{"compound": "c-BN", "system": "carbon dopant on a boron site (C_B), charge 0, spin 1/2, about C3v symmetry, nucleus: B with 4 N at 1.55 to 1.56 Å, 2.35 Å from the atom with the most spin, mean of 3 alike", "method": "DFT-HSE06", "remark": "this charge is never the stable one; in a test radical the isotropic part was over 25% off the all-electron value", "¹¹B Fermi contact term A_iso [MHz]": 17.9, "¹¹B anisotropic hyperfine constant b (A∥ = a + 2b) [MHz]": 1.23}